{"compound": "Ag3PdF6", "space_group": "P21/c", "method": "HSE06", "sizes of the largest moments within atomic spheres (Pd) [μB]": 0.63, "sizes of the largest moments within atomic spheres (F) [μB]": 0.10}